Computed values

crystal & symmetry & system & theory & result \\
\hline
triclinic Mg3MoN4 & #2 & - & r²SCAN & bulk modulus B 150 GPa \\
Bi2RuO6 & Pca21 & - & the learned potential PET-MAD, at its own relaxed structure and not DFT's & volume after relaxation with a machine learning potential 12.80 Å³/atom; formation energy from a machine learning potential at its own optimized geometries -1.141 eV per atom; MLIP energy above competing phases (MLIP-relaxed structures) 9 meV per atom \\
hexagonal LiNiN & #187 & double counting: following, bands: r2scan, kelvin: 600 & r2SCAN+DMFT at 600 K, paramagnetic & paramagnetic DMFT band gap 0.0 eV; DMFT mass enhancement 1/Z 1.30; γ_DMFT per f.u. 2.8 mJ/(mol K²); max. long-lived local moment m_z (DMFT, PM phase) 0.10 μB; largest equal-time local moment ⟨m_z²⟩^(1/2) from dynamical mean-field theory (DMFT) 1.08 μB \\
hexagonal Fe6Ge2Si & #189 & - & r²SCAN & total magnetic moment per atom 1.46 Bohr magnetons per atom \\
orthorhombic Co2RhSb3 & #31 & - & r2SCAN+rVV10 & mass per unit volume 8.55 g/cc; energy relative to competing phases 97 meV per atom; atomization energy per atom 4.23 eV per atom; D(E_F) 0.42 per eV per atom \\
hexagonal FeSc2AlO6 & #187 & - & HSE & mean atomic volume 10.8 Å³/atom \\
Ta3AgSi & Cm & - & r²SCAN & mean atomic volume 16.9 Å³/atom \\
TcAs4 & Cc & - & r²SCAN & bulk modulus B 116 GPa \\
Li3GeS2 & R-3m & - & r²SCAN & mean atomic volume 17.8 Å³/atom \\
tetragonal Sr2NbMoO6 & #87 & - & HSE & calculated energy band gap 1.74 eV \\
orthorhombic BaCo2SnN2 & #65 & - & r²SCAN & maximum local magnetic moment 1.81 μB; spontaneous magnetization 0.00 T; magnitude of the spin polarisation P at the Fermi energy 0.00 %; energy gain of the FM state over the most stable alternative spin configuration -208 meV per magnetic atom \\
YPd3Bi3 & Cm & - & r2SCAN+rVV10 & ΔH_f -0.55 eV per atom \\
rhombohedral RaBiO3 & #146 & - & r²SCAN & ΔH_f -1.82 eV per atom \\
Cs2K2LiInSn3 & P1 & - & r²SCAN & calculated energy band gap 0.67 eV \\
rhombohedral Cs4Al4Si19 & #161 & - & LAK & ΔH_f -0.03 eV per atom \\
NaLiSn2 & R-3m & - & r²SCAN & mass per unit volume 4.24 g/cc; energy relative to competing phases 56 meV per atom; atomization energy per atom 2.54 eV per atom; D(E_F) 0.23 per eV per atom \\